Formula & System & Method & Remark & Solution energy (taking up bixbyite Y2O3 and giving off monoclinic HfO2) [eV per Y] \\
\hline
vacuum-separated HfO$_{2}$ (-111) slab containing 6 cation layers and constructed from the monoclinic structure (space group P21/c) & H$_{2}$O-covered faces (2 per face), doped with 2 Y on Hf sites and 1 O vacancy per 44 Å² cell, dopants one cation layer below the surface & r²SCAN+rVV10 & not checked against measurements & 0.606 \\